DFT results

zinc-blende AlAs in F-43m, C on As's site next to interstitial H, charge 0 | r²SCAN (remark: such values missed their lab check; one k-point can split like atoms by about 0.3 eV) | arsenic 3d initial-state chemical shift in binding energy, referenced to the perfect lattice and averaged over the 4 atoms in the lower-valued of 2 distinct sets lying 3.9 Å from the centre of the defect -0.06 eV | initial-state ΔEB(As 3d) w.r.t. perfect crystal (avg. of 3 atoms at r = 3.9 Å from defect center, higher-valued of 2 site types at this r) 0.26 eV | initial-state As 3d BE shift vs. the perfect crystal (avg. of 3 atoms, 4.2 Å from defect center) -0.13 eV
zinc-blende gallium arsenide in F-43m, Zn substituting for Ga paired with Se substituting for As (ZnGa–SeAs), defect charge of 0 | r²SCAN (remark: such values missed their lab check; one k-point can split like atoms by about 0.3 eV) | initial-state As 3d BE shift vs. the perfect crystal (avg. of 3 atoms, 3.1 Å from defect center) -0.30 eV | initial-state As 3d BE shift vs. the perfect crystal (avg. of 3 atoms, 5.1 Å from defect center) 0.09 eV
CuAu-I ordered In0.5Ga0.5As in P-4m2, missing As atom paired with Te substituting for As (VAs–TeAs), net charge +2 e, In/Ga ordering on alternate (001) planes, unlike the near-random real alloy | r²SCAN (remark: such values missed their lab check; one k-point can split like atoms by about 0.3 eV) | ΔEB(As 3d) w.r.t. perfect bulk (initial-state approx., 1 atom, 6.1 Å from defect center) 0.51 eV